Computed values

With DFT-PBEsol, we obtain for the (111) face of Pd3Eu (Pm-3m, #221) (4.7 Å film) a net magnetization of 1.60 μB per atom.
Calculations on Cu incorporated on the Ni sublattice (next to 1 La, 4 Ni, 3 Sn and 3 Y) in Sn2Ni4YLa (P-6m2, #187) (1 in 16) with DFT-PBEsol yield a substitution energy E_sub of 0.19 eV.
With optB88-vdW, we obtain for the (11-20) face of AlPd6Ba2Sb (R-3m, #166) (13.7 Å film) (remark: doubtful: the cells may differ in a second way, such as a distortion that only some of them made, so their differences needn't come from the stated change) a work function of 4.10 eV.
Calculations on Li14Cu2O9 (P-3) with PET-OMat-S (machine-learned potential) yield an elastic constant C44 of 38.80 GPa, a frequency of the highest optical mode at Γ in the computed cell of 624.4 1/cm, a Hill-averaged Poisson ratio of 0.286, a longitudinal wave speed cL in a polycrystal of 7.195 km s⁻¹, a transverse sound velocity vt of the polycrystalline aggregate of 3.939 km s⁻¹ and a Debye temperature from elastic wave velocities of 623.9 K.
With DFT (LDA), we obtain for the (11-20) face of Mn2PbO6 (P-31m, #162) (4.9 Å film) (remark: not the ground state) a net magnetization of 0.38 μB per atom.
Calculations on SnCa2Te3 (Immm, #71) with DFT-HSE06 yield a calculated Eg^dir of 1.635 eV.
Calculations on In2TlRbI2Cl2 (P2/m, #10) with PBEsol0+SOC yield a calculated band-gap energy of 2.89 eV.
With SCAN, we obtain for the (100) face of Al4InAs3Sb2 (Imm2, #44) (8.4 Å film) a calculated Eg^dir of 1.345 eV.
Calculations on W substituting for Ti in Ti2PtNiCu2Al2 (P-4m2) (1 in 8) with DFT-HSE06 yield a mean density of states in a window of roughly ±0.4 eV centred on EF of 0.208 states/eV per atom.
With DFT-r2SCAN, we obtain for Sc13Ag13S2O24 (P-1) (far pair) an energy change ΔE on forming the pair from isolated defects of -0.379 eV.
With DFT-PBEsol, we obtain for Zr3Ti2Ag (P4/mmm) an atomic volume of 19.4 Å3/atom.
Calculations on Pt2Se3S (P-3m1, #164) with r2SCAN+D3(BJ) yield a mean density of states in a window of roughly ±0.4 eV centred on EF of 0.147 states/eV per atom and a mixing enthalpy with respect to P-3m1 PtS2 and P-3m1 PtSe2 of 4.390 meV/atom.
Calculations on a neutral Al-on-As antisite (site 7 of 7) in Al5In3PAs7 (Cm, #8) (48-atom cell) with vdW-DF2 (remark: doubtful: the moment doesn't fit the electron count, so bands are partly filled on this k-mesh) yield a net spin magnetic moment per cell of 1.554 Bohr magnetons and a maximum local spin moment of 0.115 Bohr magnetons.
Calculations on W incorporated on the Zn sublattice in chalcopyrite SnZnAs2 (I-42d, #122) (25% W) with DFT-r2SCAN yield a calculated HOMO-LUMO energy gap ΔEHL of 0.000 eV.
Calculations on a neutral vacancy on the S sublattice (site 1 of 2) in Zn7S3Te4 (Imm2, #44) (28-atom cell) with DFT-HSE06 yield a calculated widest band gap in the vicinity of the Fermi level of 1.513 eV and a calculated HOMO-LUMO energy gap ΔEHL of 1.513 eV.
Calculations on a neutral Cu-on-Hf antisite in Al2CuHf (P4/mmm, #123) (32-atom cell, from the pure elements) with SevenNet-l3i5 (machine-learned potential) yield a formation energy E_f of 1.31 eV.
With DFT-r2SCAN, we obtain for a neutral vacancy on the Nb sublattice (site 4 of 5) in Nb9Ta2 (C2/m, #12) (33-atom cell) a mean outward relaxation of the nearest neighbours around the defect of -0.104 Å and a displacement d_max of the most displaced host atom of 0.139 Å.
Calculations on a neutral vacancy on the Mo sublattice (next to 6 S) in VMoS3Se (P3m1, #156) (36-atom cell) with r2SCAN+rVV10 yield a mean density of states in a window of roughly ±0.4 eV centred on EF of 0.216 states/eV per atom, a spin polarization ratio near the Fermi energy of -34.11 %, a net spin magnetic moment per cell of 5.724 Bohr magnetons and a maximum local spin moment of 0.957 Bohr magnetons.
With DFT-HSE06, we obtain for a neutral Hf-on-Nb antisite in NbHfN2 (Pbcm, #57) (32-atom cell, from the pure elements) (remark: doubtful: it includes the strain energy of another functional's geometry) a formation energy E_f of -0.97 eV.
With LAK, we obtain for the (010) face of YO2 (C2/m, #12) (3.7 Å film) (remark: doubtful: it includes the strain energy of another functional's geometry) a surface formation energy of 1.41 J/m^2.
With DFT-r2SCAN, we obtain for N incorporated on the O sublattice (1-fold site) in SrBaS2O8 (P-3m1, #164) (1 in 24) a substitution energy E_sub of 5.39 eV.
With DFT-PBEsol, we obtain for CoTi6S2 (P-62m, #189) (remark: without LO-TO splitting) a top zone-centre optical mode of 356 1/cm.
Calculations on a neutral Sc-on-Al antisite (next to 8 Al and 4 Ti) in Al6TiSc (P4/mmm, #123) (32-atom cell) with DFT-r2SCAN yield a mean outward relaxation of the nearest neighbours around the defect of 0.042 Å and a displacement d_max of the most displaced host atom of 0.090 Å.
With DFT-HSE06, we obtain for BaSr2S3 (C2/c) an atomic volume of 29.3 Å3/atom.